Calculated properties

1. cubic ZrOSe (space group P213): r2SCAN+rVV10 ΔEf -2.67 eV per atom
2. rhombohedral Ba3W2O9 (space group R-3c): DFT (r2SCAN) mass density 7.36 g cm⁻³, formation energy ΔEcp relative to the most competing phases 0 meV atom⁻¹, cohesive energy per atom 6.32 eV per atom
3. tetragonal La2YAlC (space group P4/mmm): DFT (r2SCAN) mass density 5.02 g cm⁻³, formation energy ΔEcp relative to the most competing phases 61 meV atom⁻¹, cohesive energy per atom 4.97 eV per atom, DOS at the Fermi level 0.42 per eV per atom
4. monoclinic Sr2SiSe3S (space group P21): DFT (r2SCAN) ΔEf -1.67 eV per atom
5. tetragonal Ga4SiS4 (space group I-4): r2SCAN+rVV10 ΔEf -0.65 eV per atom
6. hexagonal Pb2(BO3)F (space group P63/m): DFT (r2SCAN) clamped-ion dielectric permittivity ε(∞) 3.95, min ω_opt(Γ) 24 cm^-1, maximum phonon frequency ω_max at Γ (with NAC) 1344 cm^-1
7. orthorhombic NbS2Cl2 (space group Cmce): r2SCAN+rVV10 magnetization M 0.00 μB/atom
8. MS2-lithium monoboride (space group P63/mmc): DFT (r2SCAN) ΔEf -0.20 eV per atom